Simulation summary

r2SCAN meta-GGA run on La2PtZn2 in C2/m finished: electrons per atom (filled shells, La 5d) = 2.4, band centre from the Fermi level (filled shells, La 5d) = -2.04 eV, electrons per atom (filled shells, La 4f) = 0.2, band centre from the Fermi level (filled shells, La 4f) = -1.76 eV, electrons per atom (filled shells, Pt 5d) = 9.0, band centre from the Fermi level (filled shells, Pt 5d) = -3.50 eV